Computed values

Al4CoPtRu2 [Cmmm, orthorhombic], neutral Ru vacancy, 32-atom cell, from the pure elements / PET-OMat-S (machine-learned potential) / defect formation energy: 1.91 eV